Formula & Space group & Functional & Remark & Mixing energy relative to Ti$_{2}$V$_{2}$Mn and Ti$_{2}$Ta$_{2}$Mn in the I4/mmm structure [meV per atom] \\
\hline
orthorhombic Ti$_{2}$TaVMn & Fmm2 & BLYP & doubtful: it includes the strain energy of another functional's geometry & 23.27 \\